## HgZn2Cd2STe4 in C2
GAM results
alloy formation enthalpy from the I-4 parent compounds HgZn4STe4 and HgCd4STe4: 2.548 meV per atom

## ordered Hg0.2Zn0.2Cd0.6S0.2Te0.8 in #1
optB88-vdW results
remark: doubtful: it includes the strain energy of another functional's geometry
alloy formation enthalpy from the I-4 parent compounds HgZn4STe4 and HgCd4STe4: -0.259 meV per atom